DFT results

LuScAl2O6 (P4/mmm) | GGA-PBEsol | computed E_g^dir: 2.562 eV
GeSi2 (Cm), +1% uniaxial strain along [100] | HSE06@PBE | computed E_g^dir: 0.987 eV
MgCdSTe (R3m), under biaxial strain of -1% in the (11-20) plane | PBE0@PBE | computed E_g^dir: 2.129 eV
CdSn2ZnO4 (Imm2), under 1.5 GPa | HSE06@PBE | computed E_g^dir: 1.439 eV
Sc2O3 (scandium oxide) (R3m), uniaxial [1-100] strain of -0.5% | WC | computed E_g^dir: 3.535 eV; vs experiment: unstrained Sc2O3 (Ia-3): band gap 6.0 eV (approximate)
Mg3ZnTe4 (Cmmm), uniaxial [001] strain of +1.5% | HSE06@PBE | computed E_g^dir: 0.815 eV
Ba2ZrTiO6 (P4/mmm), uniaxial [110] strain of -1.2% | HSE | computed E_g^dir: 3.349 eV
Li2HgGeO4 (C222_1), uniaxial [010] strain of -1.5% | GGA-PBEsol | computed E_g^dir: 1.563 eV